According to detailed balance with unit sticking on RPBE//rev-vdW-DF2, AlH2F adsorbed on Mo(110) (remark: the same calculation in rev-vdW-DF2 missed its lab check on binding energies; some starts fell apart, so it may be short-lived) has a log10(k_des/s⁻¹) at 200 °C of -10.0, a log10(k_des/s⁻¹) at 300 °C of -5.4 and a log10(k_des/s⁻¹) at 400 °C of -2.2.
According to detailed balance with unit sticking on r²SCAN+rVV10//rev-vdW-DF2, surface-bound SiF3I on silicon-terminated tetragonal MoSi2(112) (remark: the same calculation in rev-vdW-DF2 missed its lab check on binding energies) has a log10(k_des/s⁻¹) at 200 °C of 12.5, a log10(k_des/s⁻¹) at 300 °C of 13.1 and a log10(k_des/s⁻¹) at 400 °C of 13.4.
According to detailed balance with unit sticking on RPBE//rev-vdW-DF2, CHCOH adsorbed on the Ru (10-11) facet (remark: the same calculation in rev-vdW-DF2 missed its lab check on binding energies) has a log10(k_des/s⁻¹) at 200 °C of -14.2, a log10(k_des/s⁻¹) at 300 °C of -8.6 and a log10(k_des/s⁻¹) at 400 °C of -4.7.